Q: What does ωB97X-D3(BJ) give for gaseous MoO2HCl⁺ (doublet, rearranged, cation of: chlorohydridodioxomolybdenum)?
A: The lowest Hirshfeld spin population among the oxygen atoms is -0.01, the maximum Hirshfeld N_α − N_β on one O atom is 0.04, the Hirshfeld spin population on the H atom is 0.00 and the Hirshfeld spin population on the Cl atom is 0.04.

Task: estimate the ωB97X-D3(BJ) result for gaseous MoO2FCl⁺ (doublet, cation of: chlorofluorodioxomolybdenum).
Answer: lowest Hirshfeld spin population among the oxygen atoms 0.28, maximum Hirshfeld N_α − N_β on one O atom 0.87, Hirshfeld spin population on the F atom -0.01 and Hirshfeld spin population on the Cl atom -0.01